First-principles data

P21/c-phase Hf0.5Zr0.5O2 with an uncompensated oxygen-vacancy concentration of 1.56% of oxygen sites, fully relaxed, single Hf16Zr16O63 SQS
functional: r2SCAN+rVV10
remark: not checked against measurements
ΔE relative to the polar Pca2_1 phase: -32.8 meV per formula unit

wurtzite AlN with Zn on 2.08% of the cation sites and O on 2.08% of the anion sites, stress-free, one quasi-random Al47ZnN47O cell
functional: DFT-PBEsol
remark: the same calculation in r2SCAN+rVV10 missed its lab check
k_t²: 7.5 %

wurtzite ZnO [P63mc], N on O's site, net spin 1 μB at charge 0 and 0 μB at charge -1
functional: DFT (r2SCAN)
remark: this level is far from its measurements; such barriers missed their lab check, and real ones can be far lower
classical electron capture barrier at charge 0 from the configuration coordinate diagram: 0.00 eV
nonradiative electron capture barrier in the Marcus approximation, charge state 0 before capture: 0.01 eV
Eb (Marcus), hole capture, q = -1: 0.02 eV

gaseous BH2OH, 10 Pa in 100 Pa of N2
functional: unimolecular rate theory on ωB97M-V//PBE0-D3(BJ)
remark: this method missed its lab check on main-group rates
log10 of the total unimolecular decomposition rate constant in s⁻¹ at 100 °C, one-step channels: -21.1
log10 of the total unimolecular decomposition rate constant in s⁻¹ at 200 °C, one-step channels: -14.2
log10 of the total unimolecular decomposition rate constant in s⁻¹ at 300 °C, one-step channels: -9.7
log10 of the total unimolecular decomposition rate constant in s⁻¹ at 400 °C, one-step channels: -6.6
temperature at which the total single-step unimolecular decomposition rate constant reaches 0.01 s⁻¹: 640 °C